Calculated properties

At the PET-OMAD-S (machine-learned potential) level, Ag$_{8}$B$_{3}$C (space group Pm$\bar{3}$m) shows a shear modulus (Hill average) of 44.49 GPa, a Young's modulus (Hill average) of 120.3 GPa, a highest zone-centre vibration of the computed cell of 364.3 cm⁻¹, a Poisson's ratio (Hill average) of 0.352, a longitudinal speed of sound in a polycrystal of 4.672 km/s and a transverse speed of sound in a polycrystal of 2.232 km/s.